Simulation summary

K₂Ca₄Si₈O₂₁ [P1̄]; DFT-r2SCAN; elastic shear modulus 41.3 GPa; elastic modulus 104 GPa; Poisson's ratio σ 0.26; theoretical density 2.76 g cm⁻³; B 71.2 GPa; elastic anisotropy (universal index) 0.25
In2SnSiP4 [Fmm2]; DFT-r2SCAN; elastic shear modulus 33.3 GPa; elastic modulus 84.3 GPa; Poisson's ratio σ 0.26; theoretical density 4.40 g cm⁻³; B 55.3 GPa; elastic anisotropy (universal index) 1.2
Ni₃SnSe₂S₂ [C2]; DFT-r2SCAN; elastic shear modulus 22.4 GPa; elastic modulus 59.7 GPa; Poisson's ratio σ 0.33; theoretical density 5.46 g cm⁻³; B 58.4 GPa; elastic anisotropy (universal index) 1.1
NiPtAl₂ intermetallic [Fm3̄m]; DFT-r2SCAN; elastic shear modulus 54.9 GPa; elastic modulus 150 GPa; Poisson's ratio σ 0.37; theoretical density 9.71 g cm⁻³; B 191 GPa; elastic anisotropy (universal index) 4.4
AgMg(CO₃)₂ [P1̄]; DFT-r2SCAN; elastic shear modulus 44.2 GPa; elastic modulus 115 GPa; Poisson's ratio σ 0.30; theoretical density 4.04 g cm⁻³; B 84.8 GPa; elastic anisotropy (universal index) 1.3
FePd4Pt4 [I4/mmm]; DFT-r2SCAN; elastic shear modulus 77.2 GPa; elastic modulus 207 GPa; Poisson's ratio σ 0.34; theoretical density 15.7 g cm⁻³; B 219 GPa; elastic anisotropy (universal index) 0.76
Pd₂OF₃ [Pm]; DFT-r2SCAN; elastic shear modulus 27.1 GPa; elastic modulus 74.1 GPa; Poisson's ratio σ 0.37; theoretical density 6.14 g cm⁻³; B 90.4 GPa; elastic anisotropy (universal index) 2.7
BaCo₂(PO₄)₂ [R3̄]; r²SCAN+U; elastic shear modulus 47.9 GPa; elastic modulus 120 GPa; Poisson's ratio σ 0.25; theoretical density 4.66 g cm⁻³; B 67.9 GPa; elastic anisotropy (universal index) 0.96
Sc6Te2Se [C2/m]; DFT-r2SCAN; elastic shear modulus 43.1 GPa; elastic modulus 108 GPa; Poisson's ratio σ 0.26; theoretical density 4.89 g cm⁻³; B 73.3 GPa; elastic anisotropy (universal index) 0.68
C₂₀H₃₆NiS₈ [P1̄]; r²SCAN+rVV10; elastic shear modulus 5.0 GPa; elastic modulus 12.8 GPa; Poisson's ratio σ 0.29; theoretical density 1.48 g cm⁻³; B 8.8 GPa; elastic anisotropy (universal index) 7.8
manganese chromium tantalum oxide MnCr₂TaO₈ [Cmmm]; r²SCAN+U; elastic shear modulus 114 GPa; elastic modulus 293 GPa; Poisson's ratio σ 0.29; theoretical density 6.39 g cm⁻³; B 225 GPa; elastic anisotropy (universal index) 1.7
SmMn(SeO3)2Cl [P-1]; r²SCAN+U; elastic shear modulus 25.3 GPa; elastic modulus 64.8 GPa; Poisson's ratio σ 0.28; theoretical density 4.71 g cm⁻³; B 47.5 GPa; elastic anisotropy (universal index) 0.56
ThS [Fm-3m]; DFT-r2SCAN; elastic shear modulus 40.6 GPa; elastic modulus 110 GPa; Poisson's ratio σ 0.35; theoretical density 9.36 g cm⁻³; B 124 GPa; elastic anisotropy (universal index) 9.9 [experimental value: density 9.5 g/cm³, bulk modulus 145 GPa (NaCl type, isothermal, average of Murnaghan and Birch fits, high-pressure synchrotron XRD)]
La2Pt3InGa4 [P-4m2]; DFT-r2SCAN; elastic shear modulus 32.5 GPa; elastic modulus 89.1 GPa; Poisson's ratio σ 0.37; theoretical density 10.3 g cm⁻³; B 113 GPa; elastic anisotropy (universal index) 0.88
C₁₂H₁₇ClN₂OS [P1̄]; r²SCAN+rVV10; elastic shear modulus 4.5 GPa; elastic modulus 12.0 GPa; Poisson's ratio σ 0.33; theoretical density 1.44 g cm⁻³; B 11.4 GPa; elastic anisotropy (universal index) 6.4
MnMoN2 [P63/mmc]; DFT-r2SCAN; elastic shear modulus 134 GPa; elastic modulus 342 GPa; Poisson's ratio σ 0.28; theoretical density 7.45 g cm⁻³; B 259 GPa; elastic anisotropy (universal index) 0.46
Cr(SO4)F [C2/c]; r²SCAN+U; elastic shear modulus 52.7 GPa; elastic modulus 128 GPa; Poisson's ratio σ 0.21; theoretical density 3.46 g cm⁻³; B 61.1 GPa; elastic anisotropy (universal index) 2.2
strontium calcium germanide SrCa₂Ge₄ [Immm]; DFT-r2SCAN; elastic shear modulus 32.2 GPa; elastic modulus 79.1 GPa; Poisson's ratio σ 0.23; theoretical density 4.36 g cm⁻³; B 48.1 GPa; elastic anisotropy (universal index) 0.20
C12H9CdN3O4 [P-1]; r²SCAN+rVV10; elastic shear modulus 5.6 GPa; elastic modulus 15.2 GPa; Poisson's ratio σ 0.36; theoretical density 2.18 g cm⁻³; B 17.8 GPa; elastic anisotropy (universal index) 3.7
SrTeSe₂ [Pmn2₁]; r²SCAN+rVV10; elastic shear modulus 12.6 GPa; elastic modulus 32.9 GPa; Poisson's ratio σ 0.31; theoretical density 4.93 g cm⁻³; B 27.7 GPa; elastic anisotropy (universal index) 1.3
B₆Sb [R3̄m]; DFT-r2SCAN; elastic shear modulus 146 GPa; elastic modulus 340 GPa; Poisson's ratio σ 0.16; theoretical density 4.29 g cm⁻³; B 166 GPa; elastic anisotropy (universal index) 0.06
strontium zinc fluoride Sr₄Zn₆F₁₉ [I23]; DFT-r2SCAN; elastic shear modulus 30.0 GPa; elastic modulus 78.3 GPa; Poisson's ratio σ 0.31; theoretical density 4.85 g cm⁻³; B 67.4 GPa; elastic anisotropy (universal index) 0.10
Sc₄HfCu₅ intermetallic [P4/mmm]; DFT-r2SCAN; elastic shear modulus 44.7 GPa; elastic modulus 117 GPa; Poisson's ratio σ 0.31; theoretical density 6.63 g cm⁻³; B 102 GPa; elastic anisotropy (universal index) 0.21
Y2ScCu6 [P6/mmm]; DFT-r2SCAN; elastic shear modulus 21.5 GPa; elastic modulus 59.7 GPa; Poisson's ratio σ 0.39; theoretical density 6.44 g cm⁻³; B 85.4 GPa; elastic anisotropy (universal index) 0.39
calcium manganese oxide CaMnO₂ [Pmmn]; r²SCAN+U; elastic shear modulus 69.4 GPa; elastic modulus 178 GPa; Poisson's ratio σ 0.28; theoretical density 4.29 g cm⁻³; B 135 GPa; elastic anisotropy (universal index) 0.25
Ta2VB2 [P4/mbm]; DFT-r2SCAN; elastic shear modulus 210 GPa; elastic modulus 503 GPa; Poisson's ratio σ 0.20; theoretical density 12.4 g cm⁻³; B 278 GPa; elastic anisotropy (universal index) 0.07
Ba2Mg6Au3 [P-62m]; DFT-r2SCAN; elastic shear modulus 12.8 GPa; elastic modulus 34.7 GPa; Poisson's ratio σ 0.35; theoretical density 5.73 g cm⁻³; B 39.8 GPa; elastic anisotropy (universal index) 0.11
Y₆CrSi₂S₁₄ [P1]; DFT-r2SCAN; elastic shear modulus 34.3 GPa; elastic modulus 88.7 GPa; Poisson's ratio σ 0.29; theoretical density 3.80 g cm⁻³; B 70.9 GPa; elastic anisotropy (universal index) 0.77
Sc₂Rh₃Pt₃ intermetallic [Pmmm]; DFT-r2SCAN; elastic shear modulus 109 GPa; elastic modulus 280 GPa; Poisson's ratio σ 0.28; theoretical density 13.4 g cm⁻³; B 214 GPa; elastic anisotropy (universal index) 0.39
Sr3BiMnO6 [P21/c]; r²SCAN+U; elastic shear modulus 52.4 GPa; elastic modulus 131 GPa; Poisson's ratio σ 0.25; theoretical density 6.14 g cm⁻³; B 85.3 GPa; elastic anisotropy (universal index) 0.22
Sc2PtAu [P4/mmm]; DFT-r2SCAN; elastic shear modulus 42.5 GPa; elastic modulus 115 GPa; Poisson's ratio σ 0.35; theoretical density 10.8 g cm⁻³; B 132 GPa; elastic anisotropy (universal index) 0.22
scandium indium oxide Sc₆In₂O [Fm3̄m]; DFT-r2SCAN; elastic shear modulus 43.2 GPa; elastic modulus 110 GPa; Poisson's ratio σ 0.28; theoretical density 4.73 g cm⁻³; B 81.9 GPa; elastic anisotropy (universal index) 0.60